First-principles data

Within r2SCAN, Ag1 Ca2 Ge1 in Fm$\bar{3}$m is found to have a volume of 24.0 Å³/atom.
Within r2SCAN+rVV10, indium monoselenide in Pnnm is found to have a volume of 26.3 Å³/atom.
Ir3 La6 P1 in P2$_1$/m was studied in r2SCAN, where its volume equals 29.1 Å³/atom.
Ca1 O4 Rb2 Zn2 in C2/m was studied in r2SCAN, where its volume equals 16.2 Å³/atom.